Compound  Space group  System  Functional  Remark  Result
monoclinic RuP4  -  at 600 K  DFT-r2SCAN  -  lattice contribution to the thermal conductivity parallel to a 9.6 W/(m·K); lattice thermal conductivity along the b axis 9.1 W/(m·K); κ_ph ∥ c 11 W/(m·K)
Ca4MgSe5  #166  at 600 K  r²SCAN+rVV10  -  lattice contribution to the thermal conductivity parallel to a 3.1 W/(m·K); lattice thermal conductivity along the b axis 3.1 W/(m·K); κ_ph ∥ c 3.6 W/(m·K)
V2O3F  #63  at 600 K  r²SCAN+U  -  lattice thermal conductivity κ_L 9.6 W/(m·K); κ_lat without phonon-isotope scattering 9.6 W/(m·K); lattice thermal conductivity κ_L for 100 nm grains 7.6 W/(m·K); lattice thermal diffusivity (D_lat) 2.7 mm²/s; isochoric heat capacity Cv 3.52 MJ/(m³ K); anharmonic phonon line width in % of frequency (heat-capacity-weighted average) 2.4
Ti3O  #163  at 600 K  DFT-r2SCAN  metallic, and in good metals electrons carry most of the heat; by PBEsol, their part is 5.8 W/(m K) at 300 K; the lattice part leaves out scattering by electrons, so may be too high  lattice contribution to the thermal conductivity parallel to a 7.5 W/(m·K); lattice thermal conductivity along the b axis 7.5 W/(m·K); κ_ph ∥ c 10 W/(m·K)